As measured, AlSb (cubic, F-43m) has a formation enthalpy of -50.2 kJ/mol (298 K). Within vdW-DF2, AlSb (space group P63/mmc) is found to have an energy of formation of 0.04 eV per atom.

Within DFT-HSE06, Cs2Cd2PBi (space group P4mm) is found to have an energy of formation of -0.35 eV per atom.

Within DFT-r2SCAN, KCdGeO3F (space group P-6m2) is found to have an energy of formation of -1.61 eV per atom.

MoCu2 (space group I4/mmm) was studied in optB88-vdW, where its energy of formation equals 0.18 eV per atom.

BaAgAl2 (space group R-3m) was studied in PET-OMat-S (machine-learned potential), where its energy of formation equals -0.21 eV per atom.

Within SevenNet-0 (machine-learned potential), Li3BiO4 (space group I4/mmm) is found to have an energy of formation of -1.55 eV per atom.

Within DFT-PBEsol, TiSn3S4Te4 (space group C2) is found to have an energy of formation of -0.43 eV per atom.

Within DFT-PBEsol, Fe4Sn5Si3 (space group C2) is found to have an energy of formation of 0.00 eV per atom.